Simulation summary

We ran PBEsol+D3(BJ) on SeO2 (I41/amd) (remark: doubtful: it includes the strain energy of another functional's geometry) and found that its formation enthalpy is -0.39 eV atom⁻¹. Experimentally, SeO2 (P42/mbc) has a formation enthalpy of -225.1 kJ/mol (298 K). We ran GGA-PBEsol on alpha′-Ag3In and found that its N(E) within ~0.2 eV of E_F is 0.287 states/eV per atom and its average v_F is 12.70 10⁵ m/s. When RuB (P-6m2) (at 4.5 GPa) is calculated with PBEsol+DMFT, the max. long-lived d moment (PM state) is 0.046 μ_B, the largest instantaneous d-shell magnetic moment is 1.505 μ_B and the QP mass enhancement is 1.123. When monoclinic CaK2O4Sn (P2/m, no. 10) is calculated with SevenNet-l3i5 (machine-learned potential) (remark: without LO-TO splitting), the highest phonon wavenumber at q = 0 (without LO–TO splitting) is 495 cm⁻¹.